initially bare α-Al2O3(0001), after adsorbing 0.7 HF per nm², 1.37 nm² cell | r2SCAN+rVV10 | pre-modification mean Bader charge of surface Al that becomes bonded to 1 added F 2.55 e | mean net atomic charge (Bader) after modification, surface Al with 1 added F neighbours 2.59 e | mean d(Al–O) of intact back bonds, pre-modification, surface Al receiving 1 added F 1.687 Å | dbb(Al–O), mean over intact back bonds, after modification, surface Al bonded to 1 added F 1.774 Å
initially uncovered monoclinic-phase HfO₂ (1̄11) facet following adsorption of 1.5 HCl per square nanometre, surface area of 1.31 nm² per cell | r2SCAN+rVV10 | pre-modification mean Bader charge of surface O that becomes bonded to 1 added H -1.25 e | mean net atomic charge (Bader) after modification, surface O with 1 added H neighbours -1.29 e | mean d(O–Hf) of intact back bonds, pre-modification, surface O receiving 1 added H 1.968 Å | dbb(O–Hf), mean over intact back bonds, after modification, surface O bonded to 1 added H 2.165 Å
initially unpassivated aluminum (100) surface with chlorine adsorbed to an areal density of 6.3 atoms/nm², surface area of 1.27 nm² per cell | r2SCAN+rVV10 (remark: a rebuilt layer, which a real surface needn't reach) | pre-modification mean Bader charge of surface Al that becomes bonded to 1 added Cl 0.00 e | average backbond length to Al before the modification for surface Al bound to 1 of the added Cl (intact backbonds only) 2.843 Å | average length of the unbroken Al–Al back bonds after surface modification, for surface Al atoms with 1 added Cl attached 2.829 Å
HCl/β-Si₃N₄(101̄0) (2.3 molecules nm⁻² adsorbed on the clean surface), surface area of 1.32 nm² per cell | r2SCAN+rVV10 (remark: a rebuilt layer, which a real surface needn't reach) | pre-modification mean Bader charge of surface Si that becomes bonded to 1 added Cl 3.12 e | mean net atomic charge (Bader) after modification, surface Si with 1 added Cl neighbours 3.19 e | mean d(Si–N) of intact back bonds, pre-modification, surface Si receiving 1 added Cl 1.644 Å | dbb(Si–N), mean over intact back bonds, after modification, surface Si bonded to 1 added Cl 1.720 Å
initially clean amorphous InGaZnO₄ with 6.0 O atoms per nm² each replaced by 2 Br, surface area of 1.16 nm² per cell | r2SCAN+rVV10 (remark: a rebuilt layer, which a real surface needn't reach; one patch of a glass that a learned potential made) | pre-modification mean Bader charge of surface Zn that becomes bonded to 1 added Br 1.30 e | mean net atomic charge (Bader) after modification, surface Zn with 1 added Br neighbours 1.28 e | mean d(Zn–O) of intact back bonds, pre-modification, surface Zn receiving 1 added Br 1.905 Å | dbb(Zn–O), mean over intact back bonds, after modification, surface Zn bonded to 1 added Br 1.967 Å
initially bare Cu(111), after adsorbing 27.3 F per nm², 0.66 nm² cell | r2SCAN+rVV10 (remark: a rebuilt layer, which a real surface needn't reach) | mean Bader charge of lifted surface Cu bonded to 5 F from the added atoms, before modification -0.03 e | mean Bader charge on the modified surface, lifted Cu bonded to 5 added F 1.31 e | pre-modification mean bond distance of intact back bonds to Cu for lifted surface Cu coordinated by 5 added F 2.518 Å | mean Cu–Cu back-bond length after modification (intact bonds, lifted surface Cu bound to 5 added F) 3.090 Å
cubic-phase TaN (100) surface, bare before adsorption, with 7.8 × 10¹⁴ Cl atoms/cm² adsorbed, surface area of 0.77 nm² per cell | r2SCAN+rVV10 (remark: r2SCAN+rVV10's magnetism here may be an artefact; the starting surface has a lower form) | pre-modification mean Bader charge of surface Ta that becomes bonded to 1 added Cl 1.90 e | mean net atomic charge (Bader) after modification, surface Ta with 1 added Cl neighbours 2.23 e | mean d(Ta–N) of intact back bonds, pre-modification, surface Ta receiving 1 added Cl 2.189 Å | dbb(Ta–N), mean over intact back bonds, after modification, surface Ta bonded to 1 added Cl 2.208 Å
initially bare rutile TiO2(110), after adsorbing 1.7 HBr per nm², 1.15 nm² cell | r2SCAN+rVV10 (remark: sensitive to the slab's thickness) | pre-modification mean Bader charge of surface O that becomes bonded to 1 added H -1.04 e | mean net atomic charge (Bader) after modification, surface O with 1 added H neighbours -1.23 e | mean d(O–Ti) of intact back bonds, pre-modification, surface O receiving 1 added H 1.817 Å | dbb(O–Ti), mean over intact back bonds, after modification, surface O bonded to 1 added H 1.994 Å